[PET-OMat-S (machine-learned potential)] Hf₂ZrCrC₄ (#12) (remark: without LO-TO splitting): highest Γ-point phonon frequency = 694 1/cm
[rev-vdW-DF2] WMoS₂Te₂ (#187) (remark: doubtful): Voigt–Reuss–Hill shear modulus = 33.26 GPa, Young's modulus E in the Hill approximation = 81.96 GPa, elastic stiffness coefficient c11 = 174.1 GPa, elastic stiffness coefficient c12 = 51.51 GPa, elastic stiffness coefficient c13 = 12.06 GPa, elastic stiffness coefficient c33 = 52.00 GPa
[PET-OMat-S (machine-learned potential)] Sn3SiS8 (P-3m1) (remark: doubtful: it includes the strain energy of another functional's geometry): formation energy from the elements = -0.35 eV per atom
[rSCAN] WSi (#187): density of states N(E) averaged over approximately E_F ± 0.2 eV = 0.312 states/eV per atom, Fermi velocity averaged over the Fermi surface = 5.001 10⁵ m/s